DFT results

r²SCAN+rVV10 predicts that the reaction La-O + H2 → La-H + H-O of one molecule with one La-O bond in amorphous-phase La2O3 (reaction at the bond whose TS lies lowest of those examined) (remark: barely checked against measurements; a learned potential made the glass; probably about 0.2 eV too low, to judge by coupled cluster on molecules; the search is unsure in glasses with a metal; not counting bonds whose product is barely a minimum; the attacked bond doesn't fully break) has an activation energy Ea from the lowest-energy pre-reaction state at the bond of 0.10 eV. r²SCAN+rVV10 predicts that a loss peak (mostly the scissor of NH2 bonded to Si) in the infrared difference spectrum (after less before, reacting groups only, field normal to the surface, 20 cm-1 line width) of the step N-HfCl3* + N2H4 → N-HfCl2(NHNH2)* + HCl (earlier: HfCl4 binds at N-H and loses Cl as HCl) on β-Si3N4(0001) with 6.0 NH2 and 6.0 NH per nm² (1.5 nm² cell) (remark: such values missed their lab check in r2SCAN+rVV10; the product may have lower forms) has a harmonic wavenumber of 1551 cm^-1. ωB97M-V//ωB97X-D3(BJ) predicts that the gas-phase formation of GaF2I and SiH2FI from GaF3 and SiH2I2 via ligand exchange (remark: not checked against measurements) has a ΔH‡(298 K) relative to separated reactants on the singlet surface of -43.1 kJ mol⁻¹. HSE gives the complex formed by an aluminum monovacancy and sulfur substituting for nitrogen (V_Al–S_N) in 2H-aluminum nitride (charge state +1, total spin 3/2, point group approx. Cs) (remark: the ground state is unsure) a N↑ − N↓ summed over all Al atoms of 0.06 electrons, a N↑ − N↓ summed over all N atoms of 2.79 electrons and a N↑ − N↓ summed over all S atoms of 0.15 electrons. r²SCAN on HSE06 geometries predicts that the complex formed by fluorine substituting for oxygen and fluorine substituting for oxygen (F_O–F_O) in rutile titania (space group No. 136) (charge 0, spin 1, about C2 symmetry, nucleus: O with 3 Ti at 1.87 to 2.03 Å, 2.03 Å from the atom with the most spin, mean of 2 alike) (remark: the sign means little, as η is near 1) has a ¹⁷O quadrupolar coupling constant CQ of 1.16 MHz. r²SCAN predicts that the recoil ejection of Ge from the surface of surface formed when 3.1 O atoms per nm² are added to clean Ge(100) with p(2×2) dimer buckling (kick along the outward normal to the Ge atom, which has 1 Ge-Ge and 3 Ge-O bonds to the surface and is outermost, 1.28 nm² cell at 0 K) (remark: this method missed its lab check on differences between elements' cohesive energies) has a rigid dissociation energy for loss of neutral Ge (no atoms relaxed) of 7.30 eV. r²SCAN predicts that Ru (space group Fm-3m) (in tension along [210], other stresses relaxed) has an initial modulus of elasticity of 431 GPa. r²SCAN ΔSCF on r²SCAN+rVV10 geometries predicts that a C atom (in C2H5; bonded to 3 H and C; one of 2 alike) of reacted AlEt3 (split into C2H5Al (on Pt) and 2 × C2H5 (on Pt)) on bare Pt(111) (coverage 0.94 per nm²) (remark: its lab check passed, but had no case like this; other products may be lower) has a BE(C 1s) relative to the Fermi edge with single-line experimental calibration of 283.63 eV. r²SCAN gives a (10-10)-oriented surface of silicon carbide (space group No. 186) (6H polytype, 16.0 Å slab, relaxed in the 1×1 cell, a cut that shares one atomic plane's atoms between the two sides, with Si and C outermost on both sides, for the outermost C atom) (remark: may depend on the slab's thickness) an outward displacement from the ideal bulk position of -0.10 angstrom, an in-plane displacement from the bulk position of 0.07 angstrom, a partial charge from Bader analysis of -2.52 e, a d_min(C-Si) of 1.716 angstrom and a magnetic moment on the atom of 0.01 μB. TASK predicts that interstitial hydrogen near the interface between amorphous La2O3 and the underlying amorphous SiO2 (d = 1.8 Å from interface 2 into a-La2O3, bonding: 1 O (q = +1), 3 La (q = -1)) (remark: one site in one model; includes a wider rearrangement of the stack; the H stays a proton, with its electrons on the stack's own atoms; not converged with the cell's size; the same calculation in HSE06 missed its lab check) has a U_eff (q = 0) of -2.78 eV. HSE06-D3(BJ)//r²SCAN+rVV10 gives the reaction Ni* + 2 F* + 2 PMe3(g) → Ni vacancy + NiF2(PMe3)2(g) at a top Ni atom (originally bonded to 5 F) on NiF2(110) surface (A = 1.20 nm² per surface cell) (remark: not checked against measurements) an overall reaction energy per atom removed of 2.46 eV. ωB97M-V/SMD//B3LYP-D4 with no outer waters predicts that the aqueous conversion of [TeO(C6H5O7)(OH)3]²⁻ (octahedral, singlet, ligand bound by 1 alcohol O and 1 carboxyl O, protonated at carboxyl O) to [TeO(C6H4O7)(OH)2]²⁻ (octahedral, singlet, ligand bound by 1 alcohol O and 2 carboxyl O) (balanced by liquid water; ligand, in any protonation state: citrate) (remark: not checked against measurements) has a standard Gibbs energy change (ΔG°, 25 °C) of 8.9 kJ mol⁻¹. collision-limit rate theory on ωB97M-V//ωB97X-D3(BJ) predicts that Al(CH3)2Cl + CH3SH → Al(CH3S)(CH3)2 + HCl (gas-phase protonolysis) (remark: this method missed its lab check on rates; no saddle was found, and the real rate may be far lower) has a log10 per-collision reaction probability (upper bound, 100 °C, high-pressure limit) of -9.7, a log10 per-collision reaction probability (upper bound, 200 °C, high-pressure limit) of -7.9, a log10 per-collision reaction probability (upper bound, 300 °C, high-pressure limit) of -6.7 and a log10 per-collision reaction probability (upper bound, 400 °C, high-pressure limit) of -5.9. LAK with a full core hole on r²SCAN geometries predicts that an O atom (neighbours Ga at 1.83 Å (which has 4 O), Ga at 1.86 Å (4 O), Ga at 1.92 Å (5 O)) in Ga2O3 with an amorphous structure (non-defective cell, melt-quench realization 5, spectrum broadened by 1 eV, photon energies calibrated using the experimental ZnO peak) (remark: not checked against measurements; a learned potential made the glass) has an O K-edge absorption cross section at the 1st of 2 peaks of 1.30 Mb and an O K-edge XAS peak cross-section (peak 2 of 2) of 1.13 Mb. ωB97M-V//r²SCAN+rVV10 predicts that the reaction Zr* + F* + CH3COOH(g) → Zr(CH3COO)* + HF(g) at the added Zr atom (originally bonded to 6 F) on β-ZrF4(100) with one added ZrF4 unit (A = 1.54 nm² per surface cell) (remark: not checked against measurements) has a ligand-uptake reaction energy of -0.67 eV. r²SCAN+rVV10 on rescaled r²SCAN geometries predicts that an iodine interstitial (I_i) in nickel monoaluminide (space group No. 221) (other low-lying configuration, I substitutes for an Al that moves to an Ni site, 8 Ni and 7 Al neighbours, Ni atoms off ideal positions, 0.19 Å from the nearest ideal Al site) (remark: not checked against measurements; the lowest interstitial has a host atom off its site, which may take a high barrier to reach; the small cell strains the interstitial, raising its energy) has a relative energy above the r2SCAN lowest-energy site, where I has 9 Ni and 6 Al nearest neighbors, one Al_Ni antisite and host Ni off its lattice sites, no ZPE of 0.17 eV. RPBE predicts that the Si-for-Al substitution at the coincidence-type interphase boundary between (110)-oriented RuAl and (0001)-oriented Ti (1 solute per 1.26 nm², 10:18 surface unit cell match, twist angle 5.3°, Ti strain -2.2% and -4.2%) (remark: the same calculation in r2SCAN missed its lab check; an idealized interface, with no sites tried inside the Ti; a lower structure may exist; a lower, rearranged form isn't counted; the conductor would break within itself first) has a change in Griffith work of interfacial separation per solute atom (Rice-Wang, negative if embrittling), solute on the titanium fracture surface of 3.03 eV. HSE06 on r²SCAN+rVV10 geometries gives polar orthorhombic (Pca21) HfO2 with La on 6.25% of the cation sites and Ta on 6.25% of the cation sites ((001) film at 0% biaxial strain, one quasi-random Hf28La2Ta2O64 cell, uniform polarization reversal through the tetragonal structure) (remark: the tetragonal structure is distorted) a calculated energy gap (at the transition state) of 5.5 eV. RPBE//rev-vdW-DF2 predicts that the reaction Cu(hfac)2* → Cu(CF3C(O)CC(CF3)O)(hfac)* + H* on Al-terminated θ-CuAl2(001) precovered with 1.6 CH3CH(CH2)CH3 per nm² (1.83 nm² cell, hfac: hexafluoroacetylacetonate) (remark: the layer has a lower arrangement that the search missed; the surface itself rearranges; the layer rearranges into a lower form than its reference) has an ETS − E(gas-phase reactant) of 0.18 eV and a transition-state energy relative to that on the clean surface, both referenced to the gas phase of 1.13 eV. rev-vdW-DF2 predicts that the reaction Co(CH3N(CH2)CH2CH2N(CH3)CH3)Cl2* → CoCl2* + CH3N(CH2)CH2CH2N(CH3)CH3* on Co/Si-terminated CoSi2(110) (remark: this method missed its lab check) has an ETS − EIS, with the adsorbed reactant as initial state of 0.43 eV. r²SCAN on r²SCAN+rVV10 geometries predicts that a surface Si atom (bonded to 3 Si, and to Si of the adsorbate; 1.9 Å below the adsorbate-free surface's top heavy atom) beside reacted SiH2 (turned into ClH2Si (with Cl from the slab, on Si)) on Si(100)-(2×1), with one Cl on each dimer atom (coverage 0.85 per nm²) (remark: other products may be lower) has a ground-state QTAIM charge of Si of -0.04 e and a final-state Bader charge of Si, including the core-hole charge of -1.42 e. RPBE//rev-vdW-DF2 gives CO2* → CO* + O* on Mo(321) precovered with 9.0 × 10¹⁴ CO cm⁻² (lateral cell area: 1.11 nm²) (remark: the layer rearranges into a higher form than its reference, and a lower one may exist; the layer has a lower arrangement that the search missed; the barrier may be far too high, as the path may not begin at the reactant's lowest pose; the search may have missed a lower arrangement of the layer) an ETS − EIS, with the adsorbed reactant as initial state of 0.46 eV. r²SCAN+rVV10 predicts that the reaction Si-O-H* + Sn(NMe2)4 → Si-O-Sn(NMe2)3* + HNMe2 (next cycle's ligand exchange; following O-H* + SiCl4 → O-SiCl3* + HCl and then O-SiCl3* + H2O → O-SiCl2(OH)* + HCl and then O-SiCl2(OH)* + H2O → O-SiCl(OH)2* + HCl and then O-SiCl(OH)2* + H2O → O-Si(OH)3* + HCl; the grafted Si is bonded to one O of the surface) on (101) surface of α-cristobalite SiO2 with 4.9 Q³ silanols per nm² (lateral cell size 1.63 nm²) (remark: not checked against measurements) has a ΔE_ads of the pre-reaction complex (negative when bound) of -1.50 eV, an overall reaction energy ΔE (isolated reactants → isolated products) of -1.21 eV, an energy of reaction ΔEr at the most favourable site studied (reactants and products both separated) of -1.48 eV, a ΔE (separated reactants → adsorbed products, before desorption) of -2.10 eV and an E_des of the gas-phase product of 0.89 eV. r²SCAN+rVV10 gives an unsupported (0001) nanosheet of 6 cation layers taken from the wurtzite polymorph of ZnO (P6_3mc) (1 each of F⁻ and H⁺ adsorbed on the positive and negative surfaces, respectively, per 2×2 cell of 36 Å²) (remark: not checked against measurements; unsure, as the film's gap is nearly or fully closed in r2SCAN+rVV10; includes the effect of the field from its faces' net charge) a surface excess energy per unit area relative to the parent crystal and gaseous HF at 0 K, averaged over both sides of 1.099 J/m² and a total energy minus the energies of bulk wurtzite (B4, P63mc) and isolated HF at 0 K of 206.6 meV per cation.